According to DFT-PBEsol, the Mn-Hg-Ga compound Mn2Hg5Ga [Pbam, orthorhombic] (remark: not the ground state; doubtful: the cells may differ in a second way, such as a distortion that only some of them made, so their differences needn't come from the stated change) has a DOS within ~0.4 eV of E_F of 0.585 states/eV per atom and a largest local spin magnetic moment μ_spin of 3.455 Bohr magnetons.

According to N12, the Ir-Ni compound Ir7Ni5 [Pmm2, orthorhombic] has a DOS within ~0.4 eV of E_F of 1.435 states/eV per atom.

At the DFT-PBEsol level, Sr2VNbO6 [C2/m] (spins alternating (010) planes) shows a DOS within ~0.4 eV of E_F of 0.301 states/eV per atom and a ΔE with respect to the FM-initialized state of -29.82 meV per V atom.

According to DFT-HSE06, GeH2 [Pnma, orthorhombic] has a DOS within ~0.4 eV of E_F of 0.042 states/eV per atom.